DFT results

Ba₃In₂O₆ (No. 139); G0W0 from r2SCAN, with spin-orbit coupling where it matters, at 300 K; electron DOS effective mass (G0W0) 0.37 m0
ordered InSe₀.₇₅S₀.₂₅ (No. 160), start: r²SCAN, carriers: electrons; G0W0 from r2SCAN, with spin-orbit coupling where it matters, at 300 K; electron DOS effective mass (G0W0) 0.15 m0
zinc blende BeSe, start: r²SCAN, carriers: electrons; G0W0 from r2SCAN, with spin-orbit coupling where it matters, at 300 K; electron DOS effective mass (G0W0) 0.81 m0
Ba₃O₅Ti (No. 140); G0W0 from r2SCAN, with spin-orbit coupling where it matters, at 300 K; electron DOS effective mass (G0W0) 1.28 m0
monoclinic Nb₂O₆Sr; G0W0 from r2SCAN, with spin-orbit coupling where it matters, at 300 K; electron DOS effective mass (G0W0) 2.17 m0
In₄SnTe₇ (No. 31); G0W0 from r2SCAN, with spin-orbit coupling where it matters, at 300 K; electron DOS effective mass (G0W0) 0.56 m0
BaY2O4 (Pnma), start: r²SCAN, carriers: electrons; G0W0 from r2SCAN, with spin-orbit coupling where it matters, at 300 K; electron DOS effective mass (G0W0) 0.71 m0
O₆SnTi₂ (No. 162); G0W0 from r2SCAN, with spin-orbit coupling where it matters, at 300 K; electron DOS effective mass (G0W0) 1.28 m0
chalcopyrite BeSnAs2 (I-42d); G0W0 from r2SCAN, with spin-orbit coupling where it matters, at 300 K; electron DOS effective mass (G0W0) 0.67 m0
orthorhombic La₂O₅Ti, start: HSE06, carriers: electrons; G0W0 from HSE06, with spin-orbit coupling where it matters, at 300 K; electron DOS effective mass (G0W0) 2.91 m0
Sc2TiO5 (Cmc21); G0W0 from r2SCAN, with spin-orbit coupling where it matters, at 300 K; electron DOS effective mass (G0W0) 6.95 m0
ordered BaZr₀.₇₅Ti₀.₂₅O₃ (No. 123); G0W0 from r2SCAN, with spin-orbit coupling where it matters, at 300 K; electron DOS effective mass (G0W0) 1.26 m0
Au₂O₃Sn (No. 19); G0W0 from r2SCAN, with spin-orbit coupling where it matters, at 300 K; electron DOS effective mass (G0W0) 1.13 m0
NbBO4 (I41/amd); G0W0 from r2SCAN, with spin-orbit coupling where it matters, at 300 K; electron DOS effective mass (G0W0) 9.76 m0
BiInTe (No. 62); G0W0 from r2SCAN, with spin-orbit coupling where it matters, at 300 K; electron DOS effective mass (G0W0) 0.38 m0
BiGaTe (No. 62); G0W0 from r2SCAN, with spin-orbit coupling where it matters, at 300 K; electron DOS effective mass (G0W0) 0.37 m0
InSbSe3 (Pnma); G0W0 from r2SCAN, with spin-orbit coupling where it matters, at 300 K; electron DOS effective mass (G0W0) 0.78 m0
O₄SnTi (No. 35); G0W0 from r2SCAN, with spin-orbit coupling where it matters, at 300 K; electron DOS effective mass (G0W0) 0.71 m0
chalcopyrite-type BeP₂Si; G0W0 from r2SCAN, with spin-orbit coupling where it matters, at 300 K; electron DOS effective mass (G0W0) 0.89 m0
beta-Li₂O₃Ti; G0W0 from r2SCAN, with spin-orbit coupling where it matters, at 300 K; electron DOS effective mass (G0W0) 3.88 m0
Na₂O₄PtZn (No. 13), start: r²SCAN, carriers: electrons; G0W0 from r2SCAN, with spin-orbit coupling where it matters, at 300 K; electron DOS effective mass (G0W0) 2.65 m0
Zn5SeS4 (I-4m2); G0W0 from r2SCAN, with spin-orbit coupling where it matters, at 300 K; electron DOS effective mass (G0W0) 0.19 m0
Ag2SiP2 (I-42d); G0W0 from r2SCAN, with spin-orbit coupling where it matters, at 300 K; electron DOS effective mass (G0W0) 0.36 m0
Ag₂GeHgS₄ (No. 33); G0W0 from r2SCAN, with spin-orbit coupling where it matters, at 300 K; electron DOS effective mass (G0W0) 0.15 m0